Calculated properties

| Compound | Symmetry | System | Functional | Remark | Result |
|---|---|---|---|---|---|
| wurtzite AlN | - | Ge–Hf defect pair (Ge_Al–Hf_Al), charge -2, atom: Ge with 3 N at 2.01 to 2.14 Å and 1 Hf at 2.47 Å, part of the defect | r2SCAN ΔSCF | such values missed their lab check | Ge 2p BE shift referenced to the germanium-on-aluminum defect with charge +1 -3.76 eV; Ge 2p initial-state CLS vs. Ge_Al (q = +1) -3.21 eV; final-state component of the Ge 2p CLS (vs. Ge_Al with q = +1) -0.55 eV |
| Si₀.₇₅Ge₀.₂₅ grown pseudomorphically on Si(001) | - | Ge atom (bonded to 4 Si at 2.39 to 2.42 Å; 3.8 Å from the defect's centre; 6.2 Å into the Si0.75Ge0.25 from the other interface) at a Ge vacancy (charge -1; spin moment 1 μB; 7.6 Å into the Si0.75Ge0.25 from the interface) in a stack | PBEsol ΔSCF on HSE06 geometries | atoms' shifts narrowly missed their lab check; one small model of the interface; the mean of any spin-split line | Ge 2p binding energy shift with respect to the same atom without the defect -0.30 eV |
| diamond-cubic Ge | Fd3̄m | Bi–H defect pair (Bi_Ge–Hᵢ), at the measured lattice, charge 0, atom: Ge with 1 H at 1.59 Å, 3 Ge at 2.42 Å and 1 Bi at 3.02 Å, 1.6 Å from the defect | r2SCAN ΔSCF | such values missed their lab check; one k-point can split like atoms by about 0.3 eV | Ge 2p binding energy shift with respect to the pristine bulk -0.18 eV; initial-state term of ΔEB(Ge 2p) (defective minus perfect crystal) -0.22 eV; final-state relaxation contribution to the Ge 2p BE shift from the perfect-lattice value 0.04 eV |